DFT results

* the reaction Ru(CH2CHCHCH2)(PhEt)* → Ru(cyclo[C(CHCH3)CHCHCHCHCH])(CH2CHCHCH2)* + H* on Ru(0001) precovered with 3.8 NH per nm², 1.59 nm² cell, PhEt: ethylbenzene: harmonic transition-state theory on RPBE//rev-vdW-DF2 (remark: may be too fast, as any rise to the separated fragments isn't counted; the reactant is unbound in this method, so this means little) base-10 logarithm of the forward reaction rate constant in s⁻¹ at 200 °C 11.6, base-10 logarithm of the forward reaction rate constant in s⁻¹ at 300 °C 11.8, base-10 logarithm of the forward reaction rate constant in s⁻¹ at 400 °C 12.0
* reaction Mo(CH2CHCH2)Cp(CO)2* → Mo(CH2CHCH2)(CO)2* + (Cp)* on Mo(110) precovered with 4.6 H per nm², 1.75 nm² surface supercell: harmonic transition-state theory on RPBE//rev-vdW-DF2 (remark: a bond is so stretched that an adsorbate may be little more than its pieces; an adsorbed state may be short-lived; may be too fast, as any rise to the separated fragments isn't counted; DFT didn't follow the whole path) base-10 logarithm of the forward reaction rate constant in s⁻¹ at 200 °C -9.0, base-10 logarithm of the forward reaction rate constant in s⁻¹ at 300 °C -5.2, base-10 logarithm of the forward reaction rate constant in s⁻¹ at 400 °C -2.4